First-principles data

With PBE0-D3(BJ)//ωB97X-D3(BJ), we obtain for the gas-phase ligand-exchange reaction RuOF4 + SiH2I2 → RuOF3I + SiH2FI (remark: not checked against measurements) an activation enthalpy at 298 K relative to the separated reactants on the singlet surface of 23.1 kJ/mol.
Calculations on Ru(dmpd)2 adsorbed on Ru(10-15) precovered with 5.9 CO per nm² (1.69 nm² cell, dmpd: 2,4-dimethylpentadienyl) with rev-vdW-DF2 yield a net atoms-in-molecules (AIM) charge of the adsorbate of -0.18 e, a work function change upon adsorption, ΔΦ of -1.53 eV and a highest harmonic vibrational frequency of the adsorbate of 3070 1/cm.